AsBePSi (Cc), temperature: 1200, phases: crystal; r²SCAN+rVV10; DFT-MD volume of the crystalline solid at 1200 K 18.14 Å3/atom